First-principles data

[r2SCAN] 3C-SiC (space group F-43m) doped with 1.5×10²¹ cm⁻³ Zn occupying 3.12% of the C sites, periodic dopants in charge state q = 0, undoped lattice parameters from r2SCAN, w/o SOC (remark: not checked against measurements): doping-induced shift of the lowest sublevel of the split Ec (minority spin, ↓) = -0.029 eV, spectral weight, lowest split CBM level (minority spin) = 30 %, energy shift on doping of the second-lowest component of the split conduction band minimum in the minority-spin channel = 0.182 eV, CBM spectral weight in the second lowest of its split levels (minority spin) = 64 %
[r2SCAN on r2SCAN+rVV10 geometries] 2H polytype of MoS2 (P63/mmc) with zirconium replacing 12.5% of the molybdenum (2.3×10²¹ dopant atoms per cm³), layered bulk, periodic dopants (q = 0), undoped r2SCAN+rVV10 cell, w/o SOC (remark: not checked against measurements): ΔE of the lowest split CBM level (doped minus undoped) = 0.091 eV, spectral weight of the lowest level of the split conduction band edge = 67 %, energy shift on doping of the second-lowest component of the split conduction band minimum = 0.201 eV, fraction of conduction-band-edge spectral weight in the second lowest of the split levels = 18 %
[TASK on r2SCAN+rVV10 geometries] 2H-WSe2 (P63/mmc) substitutionally doped with fluorine to 6.7×10²⁰ cm⁻³ (2.08% of the selenium sites), no SOC, bulk layered, periodic neutral dopants at the undoped r2SCAN+rVV10 lattice constants, m site (remark: not checked against measurements; another form is close in energy, and other methods may prefer it): shift ΔE of the lowest CBM-derived majority-spin level upon doping = -0.003 eV, majority-spin spectral weight of the lowest CBM sublevel = 75 %, energy shift upon doping of the second-lowest majority-spin level of the split conduction band minimum = 0.111 eV, spectral weight of level 2 (second-lowest in energy) of the split conduction band edge, majority spin = 15 %
[HSE06 on r2SCAN geometries] AlN (space group P63mc) doped with 3.0×10²¹ cm⁻³ Si (6.25% of the Al sublattice), periodic doping, neutral charge state, lattice vectors held at pristine r2SCAN values, 3m symmetry at the dopant, SOC off (remark: not checked against measurements; another form is close in energy, and other methods may prefer it; its carriers are neither clearly free nor bound; the conduction band edge is ill-defined): ΔE of the lowest split CBM level (doped minus undoped) = -0.842 eV, spectral weight of the lowest level of the split conduction band edge = 39 %, energy shift on doping of the second-lowest component of the split conduction band minimum = 0.138 eV, fraction of conduction-band-edge spectral weight in the second lowest of the split levels = 56 %
[HSE06 on r2SCAN geometries] Pb-doped 4H-SiC (P6₃mc, 1.56% of Si sites substituted, 7.6×10²⁰ cm⁻³), neutral dopants periodically arranged on hexagonal sites (4 C neighbors, symmetry 3m), undoped lattice constants from r2SCAN, SOC omitted (remark: not checked against measurements; another form is close in energy, and other methods may prefer it): ΔE of the lowest split CBM level (doped minus undoped) = -0.017 eV, spectral weight of the lowest level of the split conduction band edge = 29 %, energy shift on doping of the second-lowest component of the split conduction band minimum = 0.025 eV, fraction of conduction-band-edge spectral weight in the second lowest of the split levels = 62 %
[HSE06 on r2SCAN geometries] crystalline ZnTe (F-43m) containing 6.25 In_Zn impurities per hundred Zn sites (1.1×10²¹ cm⁻³), periodic doping, neutral charge state, lattice vectors held at pristine r2SCAN+rVV10 values, SOC off (remark: not checked against measurements; its carriers are neither clearly free nor bound; the conduction band edge is ill-defined): shift ΔE of the lowest CBM-derived majority-spin level upon doping = -0.696 eV, majority-spin spectral weight of the lowest CBM sublevel = 37 %, energy shift upon doping of the second-lowest majority-spin level of the split conduction band minimum = 0.150 eV, spectral weight of level 2 (second-lowest in energy) of the split conduction band edge, majority spin = 60 %
[r2SCAN] S-doped 4H-SiC (P6₃mc, 1.56% of C sites substituted, 7.6×10²⁰ cm⁻³), periodic dopant array (neutral), hexagonal site, first shell 4 Si, lattice not relaxed for doping (undoped r2SCAN), Cs point group at the site, without SOC (remark: not checked against measurements; another form is close in energy, and other methods may prefer it): ΔE of the lowest split CBM level (doped minus undoped) = -0.886 eV, spectral weight of the lowest level of the split conduction band edge = 13 %, energy shift on doping of the second-lowest component of the split conduction band minimum = -0.041 eV, fraction of conduction-band-edge spectral weight in the second lowest of the split levels = 75 %, energy shift due to doping of the third-lowest-lying level of the split conduction band bottom = 0.139 eV, weight of the third-lowest level split from the CBM = 7 %
[LAK on r2SCAN geometries] Fd-3m diamond containing 2.8×10²¹ cm⁻³ of substitutional Al (1.56% of all C sites), periodic dopants in charge state q = 0, undoped lattice parameters from r2SCAN, w/o SOC (remark: not checked against measurements; its carriers are neither clearly free nor bound): doping-induced shift of the lowest sublevel of the split Ec (minority spin, ↓) = 0.030 eV, spectral weight, lowest split CBM level (minority spin) = 48 %, energy shift on doping of the second-lowest component of the split conduction band minimum in the minority-spin channel = 0.132 eV, CBM spectral weight in the second lowest of its split levels (minority spin) = 44 %
[TASK on r2SCAN geometries] GaAlAs2 (P-4m2) doped with magnesium to 3.4×10²⁰ cm⁻³ (3.12% of the gallium sites), ordered alloy, periodically repeated neutral dopants, lattice constants fixed at the undoped r2SCAN values, no SOC (remark: not checked against measurements): ΔE of the lowest split CBM level (doped minus undoped) = 0.024 eV, spectral weight of the lowest level of the split conduction band edge = 50 %, energy shift on doping of the second-lowest component of the split conduction band minimum = 0.073 eV, fraction of conduction-band-edge spectral weight in the second lowest of the split levels = 41 %
[r2SCAN on r2SCAN+rVV10 geometries] 2H-MoTe2 (P63/mmc) with O on 2.08% of the Te sites (5.4×10²⁰ cm⁻³), bulk layered crystal, periodic array of neutral dopants, at the undoped r2SCAN+rVV10 lattice, no spin-orbit coupling (remark: not checked against measurements): ΔE of the lowest split CBM level (doped minus undoped) = 0.016 eV, spectral weight of the lowest level of the split conduction band edge = 60 %, energy shift on doping of the second-lowest component of the split conduction band minimum = 0.090 eV, fraction of conduction-band-edge spectral weight in the second lowest of the split levels = 32 %
[LAK on r2SCAN geometries] SnO2 (P42/mnm) with a substitutional selenium concentration of 1.1×10²¹ cm⁻³ (4.17% of the tin positions), periodic dopants in charge state q = 0, undoped lattice parameters from r2SCAN, w/o SOC (remark: not checked against measurements; the conduction band edge is ill-defined): ΔE of the lowest split CBM level (doped minus undoped) = -1.757 eV, spectral weight of the lowest level of the split conduction band edge = 25 %, energy shift on doping of the second-lowest component of the split conduction band minimum = 0.451 eV, fraction of conduction-band-edge spectral weight in the second lowest of the split levels = 72 %
[TASK on r2SCAN geometries] heavily Bi-doped ZnO (P6₃mc) at a doping level of 5.9×10²⁰ cm⁻³ (1.39% of Zn replaced), periodic dopants in charge state q = 0, undoped lattice parameters from r2SCAN, w/o SOC (remark: not checked against measurements): ΔE of the lowest split CBM level (doped minus undoped) = -2.296 eV, spectral weight of the lowest level of the split conduction band edge = 8 %, energy shift on doping of the second-lowest component of the split conduction band minimum = 0.120 eV, fraction of conduction-band-edge spectral weight in the second lowest of the split levels = 90 %
[LAK on r2SCAN geometries] AlSb:S (F-43m, N_S = 2.7×10²⁰ cm⁻³, 1.56% of Sb sites), periodic doping, neutral charge state, lattice vectors held at pristine r2SCAN+rVV10 values, SOC off (remark: not checked against measurements; its carriers are neither clearly free nor bound; the conduction band edge is ill-defined): ΔE of the lowest split CBM level (doped minus undoped) = -0.149 eV, spectral weight of the lowest level of the split conduction band edge = 26 %, energy shift on doping of the second-lowest component of the split conduction band minimum = 0.034 eV, fraction of conduction-band-edge spectral weight in the second lowest of the split levels = 71 %
[TASK on r2SCAN geometries] diamond (Fd-3m) with Te on 3.12% of the C sites (5.5×10²¹ cm⁻³), periodic array of neutral dopants, at the undoped r2SCAN lattice, site symmetry 3m, no spin-orbit coupling (remark: not checked against measurements; another form is close in energy, and other methods may prefer it; its carriers are neither clearly free nor bound; the conduction band edge is ill-defined): ΔE of the lowest split CBM level (doped minus undoped) = -0.857 eV, spectral weight of the lowest level of the split conduction band edge = 69 %, energy shift on doping of the second-lowest component of the split conduction band minimum = 0.251 eV, fraction of conduction-band-edge spectral weight in the second lowest of the split levels = 21 %
[r2SCAN] InAlP2 (P-4m2) doped with carbon to 3.4×10²⁰ cm⁻³ (3.12% of the indium sites), ordered alloy host, neutral dopants in a periodic supercell, lattice fixed at undoped r2SCAN values, Cs site, without spin-orbit coupling (remark: not checked against measurements; another form is close in energy, and other methods may prefer it): doping-induced shift of the lowest sublevel of the split Ec (minority spin, ↓) = 0.012 eV, spectral weight, lowest split CBM level (minority spin) = 53 %, energy shift on doping of the second-lowest component of the split conduction band minimum in the minority-spin channel = 0.124 eV, CBM spectral weight in the second lowest of its split levels (minority spin) = 26 %
[TASK on r2SCAN+rVV10 geometries] γ-InSe (R3m) with Ge on 2% of the In sites (3.4×10²⁰ cm⁻³), bulk layered crystal, periodic array of neutral dopants, site beside 3 Se and 1 In (in its layer's upper half, along z), at the undoped r2SCAN+rVV10 lattice, site symmetry 3m, no spin-orbit coupling (remark: not checked against measurements; another form is close in energy, and other methods may prefer it; the conduction band edge is ill-defined): doping-induced shift of the lowest sublevel of the split Ec (minority spin, ↓) = -0.167 eV, spectral weight, lowest split CBM level (minority spin) = 64 %, energy shift on doping of the second-lowest component of the split conduction band minimum in the minority-spin channel = 0.223 eV, CBM spectral weight in the second lowest of its split levels (minority spin) = 33 %
[TASK on r2SCAN+rVV10 geometries] 2H-WS2 (P63/mmc) with Sn on 4.17% of the W sites (7.7×10²⁰ cm⁻³), bulk layered crystal, periodic array of neutral dopants, at the undoped r2SCAN+rVV10 lattice, no spin-orbit coupling (remark: not checked against measurements; its carriers are neither clearly free nor bound): ΔE of the lowest split CBM level (doped minus undoped) = -0.279 eV, spectral weight of the lowest level of the split conduction band edge = 9 %, energy shift on doping of the second-lowest component of the split conduction band minimum = -0.147 eV, fraction of conduction-band-edge spectral weight in the second lowest of the split levels = 15 %, energy shift due to doping of the third-lowest-lying level of the split conduction band bottom = 0.006 eV, weight of the third-lowest level split from the CBM = 34 %
[r2SCAN] crystalline AlP (F-43m) containing 6.25 C_P impurities per hundred P sites (1.5×10²¹ cm⁻³), periodic dopants in charge state q = 0, undoped lattice parameters from r2SCAN, w/o SOC (remark: not checked against measurements): ΔE of the lowest split CBM level (doped minus undoped) = 0.058 eV, spectral weight of the lowest level of the split conduction band edge = 66 %, energy shift on doping of the second-lowest component of the split conduction band minimum = 0.230 eV, fraction of conduction-band-edge spectral weight in the second lowest of the split levels = 32 %
[TASK on r2SCAN geometries] Si3Ge (P-4m2) doped with sulfur to 7.5×10²⁰ cm⁻³ (6.25% of the germanium sites), ordered alloy, periodically repeated neutral dopants, lattice constants fixed at the undoped r2SCAN values, no SOC (remark: not checked against measurements; its carriers are neither clearly free nor bound; the conduction band edge is ill-defined): ΔE of the lowest split CBM level (doped minus undoped) = -0.355 eV, spectral weight of the lowest level of the split conduction band edge = 73 %, energy shift on doping of the second-lowest component of the split conduction band minimum = 0.264 eV, fraction of conduction-band-edge spectral weight in the second lowest of the split levels = 18 %
[TASK on r2SCAN+rVV10 geometries] 2H polytype of MoS2 (P63/mmc) with fluorine replacing 6.25% of the sulfur (2.3×10²¹ dopant atoms per cm³), no SOC, bulk layered, periodic neutral dopants at the undoped r2SCAN+rVV10 lattice constants, m site (remark: not checked against measurements; another form is close in energy, and other methods may prefer it): shift ΔE of the lowest CBM-derived majority-spin level upon doping = -0.311 eV, majority-spin spectral weight of the lowest CBM sublevel = 14 %, energy shift upon doping of the second-lowest majority-spin level of the split conduction band minimum = -0.064 eV, spectral weight of level 2 (second-lowest in energy) of the split conduction band edge, majority spin = 21 %, majority-spin ΔECB of the third-lowest split conduction band edge level on doping = 0.026 eV, spectral weight of the third-lowest level into which the conduction band edge splits, majority spin = 18 %
[r2SCAN] ZnTe (F-43m) with Br on 3.12% of the Te sites (5.6×10²⁰ cm⁻³), periodic array of neutral dopants, at the undoped r2SCAN+rVV10 lattice, no spin-orbit coupling (remark: not checked against measurements): ΔE of the lowest split CBM level (doped minus undoped) = -0.209 eV, spectral weight of the lowest level of the split conduction band edge = 75 %, energy shift on doping of the second-lowest component of the split conduction band minimum = 0.185 eV, fraction of conduction-band-edge spectral weight in the second lowest of the split levels = 22 %
[HSE06 on r2SCAN geometries] crystalline InAs (F-43m) containing 6.25 Ca_In impurities per hundred In sites (1.1×10²¹ cm⁻³), periodic doping, neutral charge state, lattice vectors held at pristine r2SCAN+rVV10 values, SOC off (remark: not checked against measurements): ΔE of the lowest split CBM level (doped minus undoped) = -2.226 eV, spectral weight of the lowest level of the split conduction band edge = 7 %, energy shift on doping of the second-lowest component of the split conduction band minimum = 0.253 eV, fraction of conduction-band-edge spectral weight in the second lowest of the split levels = 87 %
[HSE06 on r2SCAN+rVV10 geometries] 2H-MoSe2 (P63/mmc) with I on 2.08% of the Se sites (6.7×10²⁰ cm⁻³), bulk layered crystal, periodic array of neutral dopants, at the undoped r2SCAN+rVV10 lattice, no spin-orbit coupling (remark: not checked against measurements; its carriers are neither clearly free nor bound; the conduction band edge is ill-defined): shift ΔE of the lowest CBM-derived majority-spin level upon doping = -0.367 eV, majority-spin spectral weight of the lowest CBM sublevel = 25 %, energy shift upon doping of the second-lowest majority-spin level of the split conduction band minimum = -0.011 eV, spectral weight of level 2 (second-lowest in energy) of the split conduction band edge, majority spin = 67 %
[LAK on r2SCAN geometries] Si3Ge (P-4m2) doped with selenium to 7.5×10²⁰ cm⁻³ (6.25% of the germanium sites), ordered alloy, periodically repeated neutral dopants, lattice constants fixed at the undoped r2SCAN values, no SOC (remark: not checked against measurements; its carriers are neither clearly free nor bound; the conduction band edge is ill-defined): ΔE of the lowest split CBM level (doped minus undoped) = -0.387 eV, spectral weight of the lowest level of the split conduction band edge = 67 %, energy shift on doping of the second-lowest component of the split conduction band minimum = 0.218 eV, fraction of conduction-band-edge spectral weight in the second lowest of the split levels = 23 %